crystal, symmetry, functional, density of states N(E) averaged over approximately EF ± 0.4 eV [states/eV per atom]
HfTiZr2Se8, C2, rev-vdW-DF2, 0.223